Sn2Hg2Sr [C2/m, monoclinic], relaxed using the r2SCAN functional, b the shortest axis and a the longest by r2SCAN meta-GGA → mean Fermi velocity 7.14 ×10⁵ m/s
amorphous InGaZnO_x (In/Ga/Zn molar ratio 2/1/1), O atom (bonded to 2 In, 1 Ga and 1 Zn; 2.78 Å from the defect) at an O vacancy (charge 0; the missing O was bonded to 1 In, 1 Ga and 1 Zn; nearest metals Ga at 1.5 Å, In at 1.9 Å, Zn at 2.5 Å, Ga at 3.4 Å and Zn at 3.5 Å) by LAK on r2SCAN geometries (remark: such values missed their lab check; a learned potential made the glass; the sign means little, as η is near 1) → quadrupole coupling C_Q of ¹⁷O 2.36 MHz
gas-phase dissociative electron attachment e⁻ + Hf(MeCp)2Me → Hf(MeCp)Me⁻ + MeCp by ωB97M-V//ωB97X-D3(BJ) (remark: not checked against measurements) → thermochemical threshold energy at 0 K 4.34 eV
CO2 adsorbed on bare Ti-terminated TiN(111), non-dissociative adsorption, θ = 1.08 nm⁻² by r2SCAN+rVV10 (remark: this method missed its lab check; the slab's magnetism is unchecked; the slab's magnetism is probably much exaggerated; at best metastable, as a reacted form is lower in r2SCAN+rVV10) → adsorption energy (negative if bound) -3.34 eV
gas-phase dissociative electron attachment e⁻ + GeH2(NHMe2) → GeH(NHMe2) + H⁻ by ωB97M-V//ωB97X-D3(BJ) (remark: not checked against measurements) → thermochemical threshold energy at 0 K 2.27 eV
beta-Si3N4, Ag(i), total magnetic moment 1 μB for q = -2 and 0 μB for q = -3 by HSE06 hybrid DFT (remark: one charge is never the lowest (negative U); such values missed their lab check) → relaxation energy (charge -2, from the geometry of charge -3) 0.77 eV, Huang Rhys factor (charge -2, from the geometry of charge -3) 12, effective phonon energy (charge -2, along the -2/-3 configuration coordinate) 56 meV, relaxation energy (charge -3, from the geometry of charge -2) 0.78 eV, Huang Rhys factor (charge -3, from the geometry of charge -2) 11, effective phonon energy (charge -3, along the -2/-3 configuration coordinate) 60 meV
Al(acac)(CH3) fragment (acac = acetylacetonate) on the Al/Ni-terminated NiAl(110) surface, acac: acetylacetonate by RPBE//rev-vdW-DF2 (remark: the same calculation in rev-vdW-DF2 missed its lab check) → formation energy (against Al(s), CH4(g), H2O(g) and H2(g)) 5.03 eV
reactant complex of the gas-phase protolysis MoO2Br2 + CH3CH(CH3)OH → MoO2(CH3CH(CH3)O)Br + HBr, singlet spin state by r2SCAN-D4//ωB97X-D3(BJ) (remark: not checked against measurements) → enthalpy at 298 K relative to the separated reactants -46.4 kJ/mol
gas-phase reaction Ba(nacnac)2 → Ba(nacnac) + nacnac, nacnac: N,N'-dimethyl-2,4-pentanediiminato by a collision-limit estimate on ωB97M-V//PBE0-D3(BJ) (remark: not checked against measurements) → log10 of an upper bound on the high-pressure rate constant in s⁻¹ (200 °C) -21.1, log10 of an upper bound on the high-pressure rate constant in s⁻¹ (300 °C) -13.8, log10 of an upper bound on the high-pressure rate constant in s⁻¹ (400 °C) -8.7
gaseous In(OCH3)3 by ωB97M-V//r2SCAN+rVV10 (remark: only r2SCAN+rVV10 has a lab check's verdict) → dimerisation energy (per dimer, negative if bound) -2.43 eV
the gas-phase ion-pair formation e⁻ + MoEtCl3 → MoCl3⁻ + C2H5⁺ + e⁻ by B2GP-PLYP-D3(BJ)//ωB97X-D3(BJ) (remark: not checked against measurements) → thermochemical threshold energy at 0 K 7.98 eV
tetragonal (P42/nmc) ZrO2 with Se on 1.56% of the anion sites, stress-free, Zr32O63Se cell by DFT (PBEsol) (remark: the same calculation in r2SCAN+rVV10 missed its lab check; the tetragonal cell is distorted, and is tetragonal only on average; the cell is held, and may deform if free; linear only in small fields; functionals disagree widely) → mean static permittivity (at fixed strain) 61.9, lowest principal static permittivity (at fixed strain) 20.7, middle principal static permittivity (at fixed strain) 65.3, highest principal static permittivity (at fixed strain) 99.6
the reaction RhH(PF3)3* → Rh(PF3)3* + H* on Al/Rh-terminated RhAl(110) by harmonic transition-state theory on r2SCAN+rVV10//rev-vdW-DF2 (remark: the same calculation in rev-vdW-DF2 missed its lab check on barriers) → log10 of the forward rate constant in s⁻¹ (200 °C) 12.3, log10 of the forward rate constant in s⁻¹ (300 °C) 12.5, log10 of the forward rate constant in s⁻¹ (400 °C) 12.6, log10 of the backward rate constant in s⁻¹ (300 °C, per site at unit coverages) 10.3
surface dissociation step SiClCH2CHCH2* + * → SiCH2CHCH2* + Cl* on Co/Si-terminated CoSi(100) by optB88-vdW//rev-vdW-DF2 (remark: not checked against measurements) → reaction energy (each species adsorbed separately) 0.29 eV
vacuum-separated ZrO2 (011) slab containing 8 cation planes and constructed from the nonpolar orthorhombic structure (space group Pbcn), indices for (a, b, c) = (5.0, 5.6, 5.2) Å, 2 H2O(ads) per 38 Å² on each side by PBEsol on r2SCAN+rVV10 geometries (remark: not checked against measurements) → energy of the crystal that it was cut from relative to the bulk monoclinic (P21/c) phase 159.5 meV per cation
Al(N(CH3)2)(Me-amd) adsorbed on Al/Ir-terminated IrAl(110), Me-amd: N,N'-dimethylacetamidinate by r2SCAN+rVV10//rev-vdW-DF2 (remark: the same calculation in rev-vdW-DF2 missed its lab check) → formation energy (against Al(s), CH4(g), NH3(g) and H2(g)) 2.81 eV
NiSi [Pnma], free-standing 0.77 nm thick (100) film, 12 atomic layers, both faces Si-terminated and cut 0.87 Å above the next Ni layer, with 5.4 O atoms/nm² adsorbed in an ordered layer on the top face by PBEsol on rescaled r2SCAN geometries (remark: not checked against measurements) → adsorption energy per O atom (against ½ O2, negative if bound, without zero-point energy) -3.14 eV
amorphous In-Ga-Zn oxide (In:Ga:Zn = 1:1:2), In atom (neighbours O at 2.06, 2.15, 2.19, 2.23, 2.25 and 2.34 Å; nearest metal Zn at 3.01 Å; 4.73 Å from the defect) at an O vacancy (charge +1; the missing O was bonded to 2 In and 2 Zn; nearest metals In at 2.0 Å, Zn at 2.0 Å, In at 2.5 Å, Zn at 2.6 Å and Zn at 3.5 Å) by HSE06 on r2SCAN geometries (remark: a learned potential made the glass; this form is never the stable one in HSE06) → net s spin on the atom (in its PAW sphere) 0.002 electrons, net p spin on the atom (in its PAW sphere) 0.000 electrons, net d spin on the atom (in its PAW sphere) 0.000 electrons
gaseous Rh(dmae)2, name: bis(2-dimethylaminoethoxo)rhodium by B2GP-PLYP-D3(BJ)//ωB97X-D3(BJ) (remark: not checked against measurements) → vertical ionization energy 6.51 eV, adiabatic ionization energy 6.16 eV, adiabatic electron affinity 0.41 eV, anion vertical detachment energy 0.73 eV
amorphous In-Ga-Zn oxide (In:Ga:Zn = 4:2:3), Ga atom (bonded to 4 O; 2.66 Å from the defect) at interstitial H (charge -1; as a hydroxyl; nearest metals Zn at 2.7 Å, Ga at 2.7 Å, Zn at 2.7 Å, In at 2.8 Å and In at 3.0 Å) by LAK on r2SCAN geometries (remark: such values missed their lab check; a learned potential made the glass; metals trap two of the electrons, and in HSE06 such forms are almost never as stable as charge +1; includes a lasting rearrangement of the glass; the sign means little, as η is near 1) → quadrupole coupling C_Q of ⁷¹Ga 23.2 MHz
V_O with added H near the a-Al2O3/a-InGa3Zn2O8 interface, distance from interface 1 into the amorphous Al2O3: 2.0 Å by HISS (remark: one site in one model; shallow levels aren't counted; the passivant doesn't stay bonded at the defect; includes a wider rearrangement of the stack) → stable charge across the gap of amorphous InGa3Zn2O8 3 e
one Cd atom on a freestanding ML h-BN membrane with a single B-site vacancy (V_B) by r2SCAN+rVV10 (remark: this method missed its lab check) → binding energy (at its deepest site, against the free atom, positive if bound) 2.90 eV, energy relative to the free atom (at the transition state for passing through) -1.28 eV, energy relative to bulk Cd (at its deepest site) -1.57 eV, energy relative to bulk Cd (at the transition state for passing through) 0.05 eV, energy relative to an adatom on the pristine sheet (at its deepest site) -2.73 eV, energy relative to an adatom on the pristine sheet (at the transition state for passing through) -1.11 eV
surface reaction AlH(CH3)2Cl* + TiCl3* → Al(CH3)2Cl* + TiHCl3* on the Al-terminated γ-TiAl(110) surface by harmonic transition-state theory on r2SCAN+rVV10//rev-vdW-DF2 (remark: the same calculation in rev-vdW-DF2 missed its lab check on barriers; the barrier may be far too high, as the path may not begin at the reactant's lowest pose; the path may not begin at the reactant's pose; no saddle, as the path falls straight to the products; the slab's lower magnetic state isn't used) → log10 of the backward rate constant in s⁻¹ (300 °C, per site at unit coverages) 3.9
bare ruthenium(0001), reaction HfCp(NMe2)3 → C11H22HfN3* + H* (by C-H scission; HfCp(NMe2)3 = (cyclopentadienyl)tris(dimethylamido)hafnium) at a full inhibitor layer of butylphosphonic acid (bound by BuPO3H2 → PC4H10O3* + ½ H2; 5.7 per nm²), 1.57 nm² supercell, gas pressure 10 Pa by transition-state theory on rev-vdW-DF2//r2SCAN+rVV10 (remark: not checked against measurements; a surface atom is drawn up, over an unknown barrier; from a constrained structure, not a true saddle; the reference layer relaxed to a lower form; with estimated vibrations) → log10 of the rate constant of the reaction from the adsorbed state in s⁻¹ (250 °C) -73.9